Simulation summary

| formula | space group | functional | remark | result |
|---|---|---|---|---|
| tetragonal Ca4GeP4 | P4_2/nmc, tetragonal | r2SCAN + SOC | The undoped crystal's own electrons and holes change the coefficient by 10 μV/K or more up to 10¹⁹ per cm³ at 600 K and up to 10²⁰ at 900 K, and the second set's often at heavier doping and lower temperature too. Those values, of which some even have their sign reversed, hang on the gap, and on giving electrons and holes the same relaxation time. r2SCAN usually makes a gap too narrow. HSE06 gives these bands a gap of 0.79 eV | undoped electrical conductivity over relaxation time along the a axis at room temperature 0.00083 ×10¹⁸ per Ω m s; undoped electrical conductivity over relaxation time along the a axis at 600 K 0.13 ×10¹⁸ per Ω m s; undoped electrical conductivity over relaxation time along the a axis at 900 K 0.84 ×10¹⁸ per Ω m s; intrinsic electrical conductivity in the c direction divided by the relaxation time at room temperature 0.00035 ×10¹⁸ per Ω m s; intrinsic electrical conductivity in the c direction divided by the relaxation time at 600 K 0.056 ×10¹⁸ per Ω m s; intrinsic electrical conductivity in the c direction divided by the relaxation time at 900 K 0.41 ×10¹⁸ per Ω m s |
| SrCaSn | Pnma | r2SCAN + SOC | The undoped crystal's own electrons and holes change the coefficient by 10 μV/K or more up to 10¹⁸ per cm³ at 600 K and up to 10¹⁹ at 900 K, and the second set's often at heavier doping and lower temperature too. Those values, of which some even have their sign reversed, hang on the gap, and on giving electrons and holes the same relaxation time. r2SCAN usually makes a gap too narrow. HSE06 gives these bands a gap of 0.64 eV | undoped electrical conductivity over relaxation time along the a axis at room temperature 3.6e-05 ×10¹⁸ per Ω m s; undoped electrical conductivity over relaxation time along the a axis at 600 K 0.020 ×10¹⁸ per Ω m s; undoped electrical conductivity over relaxation time along the a axis at 900 K 0.22 ×10¹⁸ per Ω m s; σb/τ (undoped, 300 K) 6.4e-05 ×10¹⁸ per Ω m s; σb/τ (undoped, 600 K) 0.040 ×10¹⁸ per Ω m s; σb/τ (undoped, 900 K) 0.43 ×10¹⁸ per Ω m s |
| Ca2AgScTe4 | P2/m | r2SCAN + SOC | The undoped crystal's own electrons and holes change the coefficient by 10 μV/K or more up to 10¹⁹ per cm³ at 600 K and up to 10²⁰ at 900 K, and the second set's often at heavier doping and lower temperature too. Those values, of which some even have their sign reversed, hang on the gap, and on giving electrons and holes the same relaxation time. r2SCAN usually makes a gap too narrow. HSE06 gives these bands a gap of 0.77 eV | intrinsic conductivity per unit relaxation time (σ/τ) along the best-conducting principal axis at room temperature 0.0075 ×10¹⁸ per Ω m s; intrinsic conductivity per unit relaxation time (σ/τ) along the best-conducting principal axis at T = 600 K 0.45 ×10¹⁸ per Ω m s; intrinsic conductivity per unit relaxation time (σ/τ) along the best-conducting principal axis at T = 900 K 2.1 ×10¹⁸ per Ω m s; undoped electrical conductivity normalised by relaxation time τ (second principal axis, 300 K) 0.0038 ×10¹⁸ per Ω m s; undoped electrical conductivity normalised by relaxation time τ (second principal axis, 600 K) 0.23 ×10¹⁸ per Ω m s; undoped electrical conductivity normalised by relaxation time τ (second principal axis, 900 K) 1.1 ×10¹⁸ per Ω m s |
| monoclinic Sc3AsTe3 | P2_1/m, monoclinic | r2SCAN + SOC | The undoped crystal's own electrons and holes change the coefficient by 10 μV/K or more up to 10²⁰ per cm³ at 300 K, up to 10²¹ at 600 K and up to 10²¹ at 900 K, and the second set's often at heavier doping and lower temperature too. Those values, of which some even have their sign reversed, hang on the overlap, and on giving electrons and holes the same relaxation time. r2SCAN can close a real gap | intrinsic conductivity normalised by the relaxation time τ at room temperature 37 ×10¹⁸ per Ω m s; intrinsic conductivity normalised by the relaxation time τ at 600 K 41 ×10¹⁸ per Ω m s; intrinsic conductivity normalised by the relaxation time τ at 900 K 45 ×10¹⁸ per Ω m s |
| orthorhombic ZrRhP | Pnma, orthorhombic | r2SCAN + SOC | The undoped crystal's own electrons and holes change the coefficient by 10 μV/K or more up to 10²¹ per cm³ at 300 K, up to 10²¹ at 600 K and up to 10²¹ at 900 K, and the second set's often at heavier doping and lower temperature too. Those values, of which some even have their sign reversed, hang on the overlap, and on giving electrons and holes the same relaxation time. r2SCAN can close a real gap. HSE06 gives these bands no gap | intrinsic electrical conductivity in the c direction divided by the relaxation time at room temperature 19 ×10¹⁸ per Ω m s; intrinsic electrical conductivity in the c direction divided by the relaxation time at 600 K 27 ×10¹⁸ per Ω m s; intrinsic electrical conductivity in the c direction divided by the relaxation time at 900 K 34 ×10¹⁸ per Ω m s |
| trigonal Sr3Te2S | P-3m1, trigonal | r2SCAN + SOC | - | intrinsic conductivity normalised by the relaxation time τ at 900 K 9.5e-05 ×10¹⁸ per Ω m s |
| rhombohedral Sn3GeTe4 | R3m, rhombohedral | r2SCAN + SOC | The undoped crystal's own electrons and holes change the coefficient by 10 μV/K or more up to 10¹⁸ per cm³ at 300 K, up to 10¹⁹ at 600 K and up to 10¹⁹ at 900 K, and the second set's often at heavier doping and lower temperature too. Those values hang on the gap, and on giving electrons and holes the same relaxation time. r2SCAN usually makes a gap too narrow. HSE06 gives these bands a gap of 0.17 eV | undoped electrical conductivity over relaxation time along the a axis at room temperature 0.074 ×10¹⁸ per Ω m s; undoped electrical conductivity over relaxation time along the a axis at 600 K 0.66 ×10¹⁸ per Ω m s; undoped electrical conductivity over relaxation time along the a axis at 900 K 2.6 ×10¹⁸ per Ω m s; intrinsic electrical conductivity in the c direction divided by the relaxation time at room temperature 0.17 ×10¹⁸ per Ω m s; intrinsic electrical conductivity in the c direction divided by the relaxation time at 600 K 1.2 ×10¹⁸ per Ω m s; intrinsic electrical conductivity in the c direction divided by the relaxation time at 900 K 3.3 ×10¹⁸ per Ω m s |
| orthorhombic TaPtTe5 | Cmcm, orthorhombic | r2SCAN + SOC | The undoped crystal's own electrons and holes change the coefficient by 10 μV/K or more up to 10²¹ per cm³ at 300 K, up to 10²¹ at 600 K and up to 10²¹ at 900 K, and the second set's often at heavier doping and lower temperature too. Those values, of which some even have their sign reversed, hang on the overlap, and on giving electrons and holes the same relaxation time. r2SCAN can close a real gap | intrinsic conductivity normalised by the relaxation time τ at room temperature 140 ×10¹⁸ per Ω m s; intrinsic conductivity normalised by the relaxation time τ at 600 K 140 ×10¹⁸ per Ω m s; intrinsic conductivity normalised by the relaxation time τ at 900 K 140 ×10¹⁸ per Ω m s |